| Formula | Space group | Case | Functional | Density of states within about 0.4 eV of the Fermi level [states/eV per atom] |
|---|---|---|---|---|
| SnTe₂ | P3̄m1, no. 164 | - | DFT-LDA | 0.601 |
| Ta₂Nb₂C₃ | R3m, no. 160 | 4/4 superlattice | r2SCAN meta-GGA | 0.276 |
| Cr₂FeAl | Immm, no. 71 | - | vdW-DF-C09 | 0.763 |
| NbRu₂Zn | P4/mmm, no. 123 | - | DFT (PBEsol) | 0.594 |
| CaCo₂SiGe | I4mm, no. 107 | - | HSE12s | 0.234 |
| TaMoCu3Ni3 | P-6m2 | 1 + 1 superlattice | DFT (PBEsol) | 1.048 |
| ordered Zr₂Si₀.₅Ge₀.₅ | P4/nbm, no. 125 | 1/1 superlattice | HSE06 hybrid DFT | 0.348 |
| Pt3PdCoNiSi3Ge3 | Pm | 1 + 1 superlattice | r2SCAN meta-GGA | 0.169 |